DFT results

bare TiN(100) surface, reaction Ru(tmm)(CO)3 → Ru(tmm)(CO)2* + CO* (Ru(tmm)(CO)3 = tricarbonyl(trimethylenemethane)ruthenium) at a full inhibitor layer of diethyl sulfide (bound by Et2S → C2H5S* + C2H5*; 2.2 per nm²), lateral cell area: 1.78 nm² by rev-vdW-DF2//r2SCAN+rVV10 (remark: not checked against measurements; a higher saddle may lie on the way; an unconfirmed saddle; its electronic state is in doubt; other bonds change too) → energy barrier with respect to the adsorbed state 2.06 eV
amorphous HfO2 with 6.7 OH per nm², reaction O-H* + MoCl5 → O-MoCl4* + HCl at a full inhibitor layer of acetylacetone (enol) (bound by Hacac + OH* → C5H7O2* + H2O; 3.3 per nm²), 1.19 nm² cell by rev-vdW-DF2//r2SCAN+rVV10 (remark: not checked against measurements; an electron may have moved between the precursor and the surface; from a constrained structure, not a true saddle; one patch of a glass that a learned potential made; the adsorbed precursor is ionized, so this holds only at about one per cell) → energy barrier with respect to the adsorbed state 1.09 eV
a-SiO2 with an OH site density of 4.1 sites/nm², reaction O-[C3H9Si]* + Mn(iPr-amd)2 → O-Mn(iPr-amd)* + [C3H9Si]iPr-amd (Mn(iPr-amd)2 = bis(N,N'-diisopropylacetamidinato)manganese) at a full inhibitor layer of (dimethylamino)trimethylsilane (bound by SiMe3(NMe2) + H* → SiC3H9* + C2H7N; 2.8 per nm²), less one molecule per cell,, lateral cell area: 1.45 nm² by HSE06-D3(BJ)//r2SCAN+rVV10 (remark: not checked against measurements; a higher saddle may lie on the way; an unconfirmed saddle; crowded by its periodic images; one patch of a glass that a learned potential made; the slab has a lower form) → energy barrier with respect to the adsorbed state 3.16 eV
adsorbate-free amorphous Al2O3, reaction Ru(dmbd)(CO)3 → Ru(dmbd)(CO)2* + CO (Ru(dmbd)(CO)3 = tricarbonyl(2,3-dimethylbutadiene)ruthenium), lateral cell area: 1.11 nm² by rev-vdW-DF2//r2SCAN+rVV10 (remark: r2SCAN+rVV10 missed its lab check on barriers; one patch of a glass that a learned potential made) → energy barrier with respect to the adsorbed state 1.11 eV, energy of the transition state with respect to the separated reactants 0.06 eV
hydrogen-terminated silicon (110) surface with one H atom on each topmost Si, reaction Si-H* + Hf(NEtMe)4 → Si-NEtMe* + HfH(NEtMe)3 (Hf(NEtMe)4 = tetrakis(ethylmethylamido)hafnium), lateral cell area: 1.25 nm² by rev-vdW-DF2//r2SCAN+rVV10 (remark: r2SCAN+rVV10 missed its lab check on barriers; crowded by its periodic images; from a constrained structure, not a true saddle) → energy barrier with respect to the adsorbed state 1.47 eV
clean Ru(0001), reaction C12H28NSi* → CH2* + C11H26NSi* at a full inhibitor layer of (dimethylamino)dimethyl(octyl)silane (bound by SiMe2(nOct)(NMe2) → SiC12H28N* + ½ H2; 1.9 per nm²), lateral cell area: 1.57 nm² by r2SCAN+rVV10 (remark: this method missed its lab check on layers' densities and losses; some of the layer's molecules broke further as it was packed; the reference surface relaxed to a lower form) → activation energy (E_act) 0.30 eV
amorphous MoO3 with 4.1 OH per nm² (a model of molybdenum's native oxide), carrying the product of Ru(cymene)(chd) → Ru(cymene)* + chd, reaction Ru(cymene)* + H2 → Ru(H2)* + cymene, 1.46 nm² cell by optB88-vdW//r2SCAN+rVV10 (remark: not checked against measurements; a lower path may exist; from a constrained structure, not a true saddle; includes a rearrangement of the surface; one patch of a glass that a learned potential made; the precursor's own reaction is doubtful) → energy barrier with respect to the adsorbed state 1.07 eV
bare Cu(111), reaction C4H3S* + H2O → thiophene + OH* at a full inhibitor layer of thiophene (bound by thiophene → C4H3S* + ½ H2; 4.7 per nm²), 1.48 nm² cell by rev-vdW-DF2//r2SCAN+rVV10 (remark: r2SCAN+rVV10 missed its lab check on layers' densities and losses; a higher saddle may lie on the way; includes a rearrangement of the surface; other bonds change too; the reference surface relaxed to a lower form; the surface rearranged as it relaxed) → energy barrier with respect to the adsorbed state 0.94 eV
amorphous Ta2O5 with 4.7 OH per nm², carrying the product of Mo(cht)(CO)3 → Mo(cht)(CO)2* + CO, reaction Mo(cht)(CO)2* + H2 → Mo(cht)(CO)(H2)* + CO, 1.27 nm² cell by ωB97M-V//r2SCAN+rVV10 (remark: not checked against measurements; one patch of a glass that a learned potential made; the ligand could probably leave far faster unaided; the slab has a lower form) → energy barrier with respect to the adsorbed state 1.58 eV, energy of the transition state with respect to the separated reactants 1.42 eV
bare TiC(100) surface, reaction Ru(EtCp)2 → C14H17Ru* + H* (by C-H scission; Ru(EtCp)2 = bis(ethylcyclopentadienyl)ruthenium), lateral cell area: 1.21 nm² by r2SCAN+rVV10 (remark: this method missed its lab check on barriers; crowded by its periodic images) → energy barrier with respect to the adsorbed state 0.97 eV, energy of the transition state with respect to the separated reactants -0.02 eV
clean Co(0001), reaction C5H14NSi* + H2O → SiMe3(NMe2) + OH* at a full inhibitor layer of (dimethylamino)trimethylsilane (bound by SiMe3(NMe2) → SiC5H14N* + ½ H2; 2.0 per nm²), lateral cell area: 1.47 nm² by optB88-vdW//r2SCAN+rVV10 (remark: r2SCAN+rVV10 missed its lab check on layers' densities and losses) → energy barrier with respect to the adsorbed state 0.85 eV, energy of the transition state with respect to the separated reactants 0.39 eV, greatest barrier out of a local minimum on the reaction path 0.85 eV, reaction energy from the separated reactants to the adsorbed products -0.94 eV, overall energy change of reaction from isolated reactants to isolated products 0.04 eV, reaction energy for desorption of the gaseous product 0.99 eV
β-Si3N4(0001) with 6.0 OH and 6.0 NH per nm², carrying the product of Ru(chd)(CO)3 → Ru(chd)(CO)2* + CO, reaction Ru(chd)(CO)2* + H2 → RuH(CO)2(chd·H)* (and then RuC8H10O2 leaves to the gas), 1.50 nm² cell by rev-vdW-DF2//r2SCAN+rVV10 (remark: not checked against measurements; a higher saddle may lie on the way; a lower path may exist; an unconfirmed saddle; the adsorbed and transition states count from slightly different forms of the surface; the reference surface relaxed to a lower form; the saddle may be that of another motion; the slab has a lower form) → energy barrier with respect to the adsorbed state 0.85 eV, greatest barrier out of a local minimum on the reaction path 1.00 eV